Computed values

Within r²SCAN+rVV10, CsAuAl<sub>2</sub>Br<sub>8</sub> [#148] is found to have a quadrupole coupling size (Au) of 22.0 MHz and a highest NQR line (Au) of 11.0 MHz.

Within DFT-r2SCAN, Al<sub>2</sub>Rh<sub>4</sub>MgSc [P4/mmm, tetragonal] is found to have a permittivity at 633 nm (ε1) of -0.34.